DFT results

* BeTe (P63mc): hybrid DFT (HSE06) calculated E_g 2.9 eV [experiment: BeTe (zinc blende, F-43m): band gap = 2.8 eV (300 K, indirect, optical reflection)]
* TiWFe4Al2 (P4/mmm), neutral V_Fe: DFT (r2SCAN) ΔM_tot per vacancy 0.00 μB
* Sr4HgAs2S2 (I4/mmm): DFT (r2SCAN) formation enthalpy -1.6 eV atom⁻¹
* NaBa3BiO6 (R-3c): DFT (PBEsol) Wulff-shape surface energy Σγ_hkl A_hkl/ΣA_hkl 0.78 J/m2, fraction of the Wulff shape covered by the predominant {hkl} family 50 %, ECS flatness 1, elongation of the Wulff shape 1.2, degree of sphericity of the equilibrium crystal habit 0.93, 5 nm particle formation energy -2.054 eV atom⁻¹
* LiSr3YMg7N8 (P3m1): DD-RSH-CAM with spin-orbit coupling calculated E_g 3.5 eV
* BaAc4P4S (I4/m): DFT (r2SCAN) mass density 6.28 g/cm^3, decomposition energy (negative if stable) 35 meV atom⁻¹, atomisation energy per atom 5.11 eV atom⁻¹
* Li2PdAu (Fm-3m): DFT (r2SCAN) formation enthalpy -0.5 eV atom⁻¹
* Ho5Os4Ge10 (P4/mbm): DFT (r2SCAN) mass density 10.61 g/cm^3, decomposition energy (negative if stable) -6 meV atom⁻¹, electronic density of states at the Fermi level N(E_F) 0.51 per eV per atom
* BiNb2S4 (Imm2): r2SCAN+rVV10 net magnetic moment μ 0.0 μB/atom
* AgMg3PdVO4(PO4)2 (C2/c): r2SCAN+rVV10 shear modulus μ 51 GPa, modulus of elasticity in tension 136 GPa
* Ni3In2Sb (P6/mmm): DFT (r2SCAN) formation enthalpy -0.2 eV atom⁻¹
* KSr4Ti2Ta6Ru16Sn8 (I4/mmm), pair: Ta Ti: a learned potential minimum ΔE_swap for one atom pair (MLIP energies and geometries, no DFT relaxation) 0.02 eV, MLIP energy of the most stable alternative ordering relative to the crystal (smallest cells, or any cell if clearly below the crystal, relaxed with the MLIP but not DFT) -1 meV atom⁻¹